Calculated properties

ωB97X-D3(BJ) gives the gas-phase reaction Hf(CH3)2Cp2 + Si(OH)(CH3)(OSiH3)2 → Hf(OSi(CH3)(OSiH3)2)(CH3)Cp2 + CH4 (second reactant: a molecular model of a silanol beside a methyl; surface modeled: a low-k organosilicate) a reacting Hf-C bond length in reactant 1 of 2.25 Å, a Mayer bond order (MBO) of the reactive Hf–C bond in the first reactant of 1.07, a Hirshfeld charge of Hf in the first reactant of 0.53 e, a R_H–O (reacting bond in reactant 2) of 0.96 Å and a Mayer bond index for the H-O bond that reacts in the second reactant of 0.93. LAK predicts that an O vacancy in a stack of amorphous SiO2 between Pt(111) electrodes (5.8 Å from the electrode's outer plane at interface 1, in the amorphous SiO2, at a site bonded to 2 Si, 9.9×10¹³ per cm²) (remark: one site in one model; includes a wider rearrangement of the stack; run without spin; not checked against measurements) has an E_f at the electrode's E_F (O2 molecule reference) of 5.23 eV, an E_scav(O), this site → interstitial in the electrode interior (negative = exothermic) of 5.77 eV and a segregation energy of this site's O to the nearer interface (negative = segregation favored) of 3.64 eV. scalar-relativistic PBE0 predicts that a pair of neutral Li and Ar atoms in vacuum (lowest electronic state found, classical scattering by the repulsive part of the potential, by centre-of-mass energy) (remark: not checked against measurements) has a momentum-transfer cross section at 100 eV of 1.68 Å², a momentum-transfer cross section at 300 eV of 0.737 Å², a momentum-transfer cross section at 1000 eV of 0.273 Å² and a momentum-transfer cross section at 3000 eV of 0.0870 Å². PBE0-D3(BJ)//ωB97X-D3(BJ) gives the gas-phase dissociative ionization e⁻ + dmbd → CH3C(CH2)C(CH2)2⁺ + H + 2 e⁻ (parent molecule: 2,3-dimethyl-1,3-butadiene) a 0 K thermochemical threshold energy of 11.53 eV. rev-vdW-DF2 gives the reaction Ni(tmeda)Cl2* + Si* → Ni(tmeda)Cl* + SiCl* on Si-terminated NiSi2(111) (tmeda: tetramethylethylenediamine) (remark: this method puts whole depositions too far uphill) a ΔE_r (each adsorbed species calculated separately) of -1.21 eV. optB88-vdW//r2SCAN+rVV10 gives the reaction Hf(NMe2)4 → HfC8H24N4(H)* (in which the surface's O-H bond parts, with what it took from the surface in brackets; Hf(NMe2)4 = tetrakis(dimethylamido)hafnium) at a full inhibitor layer of butylamine (bound by BuNH2 + OH* → C4H10N* + H2O; 4.2 per nm²) on amorphous HfO2 film surface with an areal OH density of 6.7/nm² (1.19 nm² cell) (remark: not checked against measurements; a product has no bond to the surface, and might desorb; one patch of a glass that a learned potential made) a reaction energy to the adsorbed products, relative to the separated reactants of -0.09 eV. HSE06 on r2SCAN geometries predicts that InAs (F-43m) with Ge on 6.25% of the As sites (1.1×10²¹ cm⁻³) (periodic array of neutral dopants, at the undoped r2SCAN+rVV10 lattice, no spin-orbit coupling) (remark: not checked against measurements) has a VBM energy of the doped crystal relative to the pristine VBM, after alignment at the host cores of 0.200 eV, an unfolded weight at the valence band edge E_v of 93 %, a Ge character at the top of the valence band of 9.8 %, a doping-induced conduction band edge shift (aligned at the host cores) of 0.138 eV, a Bloch spectral weight of the CB edge of 98 % and a Ge character of the CBM of 3.3 %. r2SCAN-D4/SMD//B3LYP-D4 gives the aqueous cleavage of the Si-O bond of Si(CH2Cl)(OH)2-OSiH3 (a cluster model of a low-k film or a silane's monolayer) by F⁻ (3 further explicit waters, etchant at 1 mol/L, associative path) (remark: this method missed its lab check) a ΔG(separated reactants → reactant complex) at 25 °C of 4.3 kJ/mol, a ΔG_TS1 relative to the sum of the isolated reactants (Si–F bond making, T = 25 °C) of 33.8 kJ/mol, a ΔG(INT) vs. separated reactants (adduct, 25 °C) of 27.9 kJ/mol, a ΔG_TS2 relative to the free reactants (Si-O breaking, T = 25 °C) of 52.4 kJ/mol and a relative Gibbs energy of the post-reaction complex (25 °C, separated reactants as zero) of 23.3 kJ/mol. DFT-r2SCAN predicts that In at the hcp Ru Σ7 (21-30)[0001] symmetric tilt GB (substituting for Ru 0.8 Å from the boundary plane, one solute atom per 0.61 nm²) (remark: this method missed its lab check) has an E_seg relative to a substitutional site in bulk Ru (negative if bound) of -0.73 eV. r2SCAN+rVV10 predicts that o-Hf0.75Zr0.25O2 (Pca2₁, polar) with 6.25% of O sites vacant and uncompensated (stress-free, one quasi-random Hf24Zr8O60 cell) has a mean Bader charge on Hf atoms of 2.64 e, a mean Bader charge on Zr atoms of 2.32 e and a mean Bader charge on O atoms of -1.37 e. DFT-r2SCAN predicts that an O atom (bonded to 2 In and 2 Zn; 2.84 Å from the defect) at interstitial H (charge -1; as H on metal; nearest metals Zn at 1.7 Å, In at 1.9 Å, Zn at 2.5 Å, Zn at 3.2 Å and In at 3.3 Å) in a-In-Zn-O (cation ratio In:Zn = 1:1) (remark: not checked against measurements; a learned potential made the glass; usually not the lowest form at this charge; without the cell's charged background, about 0.2 eV higher per unit of positive charge; with the core hole its sign may differ) has an initial-state O 1s core-level binding energy shift relative to the O average in the defect-free film of -0.23 eV and an initial-state O 1s core-level binding energy shift relative to the same atom in the defect-free structure of 0.06 eV. DFT-r2SCAN gives GeTe (R3m) (polar rhombohedral structure, in tension along [0001], other stresses relaxed) a Young's modulus E in the linear elastic regime of 25 GPa. DFT-r2SCAN gives polar orthorhombic (Pca21) ZrO2 with Ba on 6.25% of the cation sites and W on 6.25% of the cation sites (stress-free, one quasi-random Zr28Ba2W2O64 cell) (remark: not checked against measurements; the polar phase is strongly distorted; uncertain, as one strain is very soft) an arithmetic mean of the Voigt and Reuss bulk moduli of 142 GPa and a shear modulus (Voigt–Reuss–Hill average) of 62 GPa. HSE06 on r2SCAN geometries predicts that the I_1 stacking fault on (0001) in Si (elemental silicon) (#194) (repeated every 48 Å) (remark: a shift away from the gap comes only from the repetition) has a calculated band-gap shrinkage of -0.014 eV, a ΔE_VBM (E_VBM minus that of the perfect crystal) of -0.014 eV and an E_CBM − E_CBM(perfect crystal) of 0.000 eV. B2GP-PLYP-D3(BJ)//ωB97X-D3(BJ) predicts that the gas-phase dissociative electron attachment e⁻ + InEt → In + C2H5⁻ (remark: not checked against measurements) has a 0 K thermochemical threshold energy of 2.28 eV. ωB97M-V//PBE0-D3(BJ) predicts that the gas-phase reaction PMe2(OtBu) → PMe2 + OtBu (remark: not checked against measurements) has a ΔH_diss(298 K) of the bond of 360.9 kJ/mol, a Gibbs free energy change of the reaction at 298 K and 1 bar of 304 kJ/mol, a Gibbs free energy change of the reaction at 500 K and 1 bar of 265 kJ/mol and a Gibbs free energy change of the reaction at 700 K and 1 bar of 225 kJ/mol. ωB97M-V/C-PCM//B3LYP-D4 predicts that the rupture of the Si–N linkage of Si(NH2)3-NHSiH3, a molecular model of silicon nitride, by HF together with HCl in aqueous medium (3 further explicit waters, etchant at 1 mol/L, its parts already together, an alternative to the lowest path found, associative path) (remark: this method missed its lab check; ωB97M-V's Si-N barriers are far below those from measured etch rates) has an effective activation Gibbs energy at 25 °C (maximum rise above the lowest preceding minimum, reactants included) of 56.5 kJ/mol. LAK on r2SCAN geometries predicts that an In atom (bonded to 6 O; 3.61 Å from the defect) at an O vacancy (charge +2; the missing O was bonded to 2 Ga and 2 Zn; nearest metals Ga at 2.1 Å, Zn at 2.2 Å, Zn at 2.3 Å, Ga at 2.3 Å and In at 3.4 Å) in a-InGaZnO4 obtained at a quenching rate of 3 K ps⁻¹ (remark: such values missed their lab check, which had only other elements; a learned potential made the glass; the sign means little, as η is near 1) has a ¹¹⁵In quadrupolar coupling constant C_Q of 215 MHz. DFT-PBEsol gives Al substituting for Ru at the coincidence interface of RuAl(110) with Si-terminated 3C-SiC(111) (one antisite atom per 1.64 nm², matched at 13:20 surface cells, rotated by 16.1°, SiC strained by 0.8% and -1.3%) (remark: the same calculation in r2SCAN missed its lab check; an idealized interface, with no sites tried inside the SiC; includes a transfer of charge that parted faces wouldn't have) a change in work of separation per antisite atom from the Rice–Wang model, antisite on the SiC fracture surface, negative for embrittlement of 0.04 eV. LAK on r2SCAN geometries predicts that In2O3 (Ia-3) doped with scandium to 9.5×10²⁰ cm⁻³ (3.12% of the indium sites) (periodic array of neutral dopants, site beside 6 O, at the undoped r2SCAN lattice, site symmetry 2, no spin-orbit coupling) (remark: not checked against measurements; another form is close in energy, and other methods may prefer it) has a number of itinerant carriers in the host bands per dopant of 0.00. HSE06//r2SCAN+rVV10 gives the initially bare bixbyite In2O3(111) surface after replacement of 6.8 O/nm² with Cl (2 Cl per O replaced) (1.78 nm² cell) (remark: a rebuilt layer, which a real surface needn't reach) a surface-modification-induced change in vacuum level relative to the electrostatic potential at the slab center of 1.38 eV. RPBE ΔSCF on r2SCAN+rVV10 geometries gives a C atom (in C7H18NSi, which has no bond to the surface; bonded to 3 H and Si; C-Si 1.85 Å; one of 2 alike) of reacted trimethyl(pyrrolidino)silane (turned into C7H18NSi (with H from the slab, with no bond to the surface)) on (111) face of TiN with a full O adlayer, one-third H-capped, occupying the positions of the missing next N layer (coverage 1.08 per nm²) (remark: its lab check passed, but had no case like this; an idealized termination; other products may be lower; the hole is probably overscreened in this small cell; a charge-transfer final state, so the main line may lie higher) a C 1s binding energy (referenced to the Fermi level, calibrated to one measured line) of 285.69 eV. DFT-r2SCAN predicts that substitutional P on the O site in α-aluminum(III) oxide (#167) (net spin 0 μB at charge +5 and 1 μB at charge +4) (remark: it has rearranged away from the named sites; an unsure charge correction; such energies were too low in their lab check) has a vertical emission energy for radiative electron capture at charge state +5 of 4.51 eV, a vertical optical ionization energy, electron to the conduction band, initial charge state +4 of 7.05 eV, a vertical PL energy, valence band hole captured by the defect at q = +4 of 0.10 eV and an E_abs for hole photoemission to the valence band from q = +5 (vertical) of 2.64 eV. r2SCAN+rVV10 predicts that BuNH2 adsorbed on diamond(100)-(2×1), with one H on each dimer atom (coverage 0.99 per nm², intact) (remark: not checked against measurements) has a ΔE_ads (negative means binding) of -0.43 eV.